{"formula": "zinc-blende aluminium phosphide", "xc": "PBE", "direction-averaged hole mass mh (harmonic mean) [m_e]": 0.352}
{"formula": "RbI", "sg": "Pm-3m", "case": "on the lattice of CsI", "xc": "PBEsol", "direction-averaged hole mass mh (harmonic mean) [m_e]": 0.974}